Simulation summary

formula  symmetry  case  theory  remark  dislocation core energy per unit length (core radius rc = b) [eV/Å]  dislocation line energy (core + elastic) [eV/Å]  prelogarithmic energy factor [eV/Å]  excess volume per unit length, ΔV/L [Å³/Å]
GaN  P63mc  threading edge (a-type) dislocation, Burgers vector 1/3⟨11-20⟩, line along [0001], glide plane (1-100), core structure: 8 ring, dipole array with cores 18 Å apart  r²SCAN  not checked against measurements  1.067  2.413  0.793  1.6